Computed values

| compound | system | theory | remark | isotropic ²⁷Al hyperfine coupling a [MHz] | axial ²⁷Al hyperfine coupling b (A∥ = a + 2b) [MHz] |
|---|---|---|---|---|---|
| α-Al₂O₃ | technetium-for-aluminum substitution, charge 0, spin 1, about C1 symmetry, nucleus: Al with 6 O at 1.85 to 1.96 Å, 2.84 Å from the atom with the most spin | DD-PBE0 on HSE06 geometries | the isotropic part lacks core polarization | 4.99 | 0.79 |
| aluminum nitride (AlN) | technetium-for-aluminum substitution, charge +1, spin 1/2, about Cs symmetry, nucleus: Al with 4 N at 1.87 to 1.92 Å, 2.97 Å from the atom with the most spin, mean of 2 alike | PBEsol on HSE06 geometries | the isotropic part lacks core polarization | 8.24 | 0.96 |